transjordanite (Ni₂P), -2.4% uniaxial strain parallel to [0001]
functional: PBE
density of states N(E) averaged over approximately EF ± 0.2 eV: 0.626 states/eV per atom
σ (uniaxial, tension positive): -2.883 GPa

TaReS₄ (P-6m2)
functional: PBE
density of states N(E) averaged over approximately EF ± 0.2 eV: 0.725 states/eV per atom

Cu2ScAlO4 (C2/m), +1% uniaxial strain along [010]
functional: PBEsol
calculated bandgap energy: 2.02 eV

BaCaF4 (P4/mmm), +3% biaxial strain in the (001) plane
functional: LDA
effective mass of electrons: 0.58 m_e

SnGe3 (P3m1), +1.6% biaxial strain in the (0001) plane, other dimensions held
functional: GFN1-xTB (tight binding)
ΔE vs. the undeformed cell: 5.848 meV/atom
direction-averaged in-plane stress σip (positive for tension): 2.175 GPa

LiBaBi (P-62m)
functional: PBE
a-axis length: 8.388 Å
lattice parameter c: 5.077 Å
theoretical density: 5.688 g/cm3
mean distance to the closest neighbouring atom: 3.340 Å
shortest center-to-vertex distance in the Bi coordination polyhedron: 3.223 Å
longest Bi–neighbour distance in the first coordination sphere: 3.569 Å

ordered W₀.₅Mo₀.₅N (P3m1), +1.2% uniaxial strain parallel to [11-20]
functional: PBEsol
avg. transverse strain εT: -0.293 %

WNbMo₂ (Fm-3m)
functional: PBEsol
aggregate compressional wave velocity VP: 5.899 km/s
S-wave velocity of the polycrystalline material: 3.118 km/s
Debye temperature ΘD from the average sound velocity: 413.2 K